Computed values

Crystal  Symmetry  Case  Functional  Remark  Result  expt.
SrY<sub>4</sub>Ga<sub>5</sub>  Cmcm  -  r2SCAN+rVV10  -  shear modulus μ 41 GPa; tensile modulus 99 GPa  -
Ba<sub>3</sub>InN<sub>3</sub>  P6<sub>3</sub>/m  -  r2SCAN  -  shear modulus μ 27 GPa; tensile modulus 69 GPa  -
Cd6ZnSb2Te4  C2  (10-6) surface  r2SCAN+rVV10  -  surface energy 0.4 J/m²  -
tetragonal Sr<sub>8</sub>Fe<sub>8</sub>O<sub>23</sub>  -  -  r2SCAN  -  heat of formation -2.3 eV per atom  -
Na<sub>2</sub>Ni<sub>2</sub>Mo<sub>3</sub>O<sub>12</sub>  Pna2<sub>1</sub>  -  r2SCAN+U  the magnetic order is undecided  magnetization M 0.0 Bohr magnetons per atom  -
NbSbO5  Cc  -  HSE06  -  computed VBM–CBM gap 4.2 eV  -
Sc<sub>14</sub>Hf<sub>15</sub>N<sub>30</sub>  P-3m1  -  r2SCAN  -  magnetization M 0.0 Bohr magnetons per atom  -
TaW<sub>5</sub>Si<sub>2</sub>  Pmma  -  r2SCAN  -  shear modulus μ 154 GPa; tensile modulus 389 GPa  -
Mg<sub>6</sub>AsPN<sub>2</sub>  Pmn2<sub>1</sub>  -  r2SCAN+rVV10  -  mean atomic volume 15 Å^3/atom  -
SiBAsO6  P212121  -  r2SCAN+rVV10  -  vertical energy gap from the conduction band edge to the next band up 0.58 eV; minimum energy spacing between the highest and second-highest valence bands near the band edge 0.00 eV; smallest principal effective mass of holes 7.09 m_0; highest hole effective mass in any crystal direction 14.92 m_0; splitting between the spin-up and spin-down valence band maxima 0.00 eV; energy separation to the next band at the valence band maximum 0.07 eV  -
sodium hexachlorohafnate  R-3  -  HSE06+D3  -  heat of formation -2.1 eV per atom  Na2HfCl6 (phase not stated): formation enthalpy = -1857 kJ/mol (298 K)
Ru<sub>3</sub>RhSi<sub>4</sub>  Im-3m  -  r2SCAN  -  heat of formation -0.6 eV per atom  -
As2O5  P41212  interstitial H  the study of a defect in DD-RSH-CAM (with r2SCAN+rVV10's lattice and size correction)  -  H⁺ interstitial formation energy for E<sub>F</sub> at the top of the valence band (DD-RSH-CAM, chemical potential set by H<sub>2</sub> gas) -3.75 eV  -
(CO<sub>2</sub>)(TeF<sub>6</sub>)<sub>2</sub>  C2/m  -  r2SCAN+rVV10  -  computed VBM–CBM gap 3.9 eV  -
half-Heusler LuPtSb  F-43m  -  r2SCAN  -  computed VBM–CBM gap 0.1 eV  -
Mn<sub>3</sub>Pd<sub>2</sub>  Pmmm  -  r2SCAN+rVV10  -  shear modulus μ 58 GPa; tensile modulus 152 GPa  -
Zr3CS4  R-3m  -  r2SCAN  -  magnetization M 0.0 Bohr magnetons per atom  -
BiAs3O6  P-3  -  r2SCAN+rVV10  -  mean atomic volume 17 Å^3/atom  -
Ca<sub>4</sub>Re<sub>7</sub>O<sub>28</sub>  C2/c  -  r2SCAN  -  ρ<sub>calc</sub> 5.57 g cm⁻³; signed distance to the hull of all other phases (positive above) 25 meV atom⁻¹; cohesive energy 5.77 eV per atom; electronic DOS g(E<sub>F</sub>) 0.10 per eV per atom  -
Nb4Al  Fmmm  -  r2SCAN  -  heat of formation -0.1 eV per atom  -
Cu<sub>2</sub>BeSiTe<sub>4</sub>  I-42m  H interstitial (H<sub>i</sub>)  the study of a defect (r2SCAN, against HSE06's band edges)  -  defect formation energy for a midgap Fermi level, minimized over the allowed atomic chemical potentials 1.58 eV  -
Ca2PtZn2As3  P63/mmc  neutral Ca vacancy, Ca-rich  r2SCAN  -  formation energy 4.3 eV  -
Pt<sub>4</sub>GaAlGe<sub>2</sub>  Pm  -  r2SCAN  -  magnetization M 0.0 Bohr magnetons per atom  -
Sr<sub>3</sub>Al<sub>2</sub>P<sub>4</sub>  C2/c  -  r2SCAN  -  ρ<sub>calc</sub> 3.26 g cm⁻³; signed distance to the hull of all other phases (positive above) -48 meV atom⁻¹; cohesive energy 4.09 eV per atom  -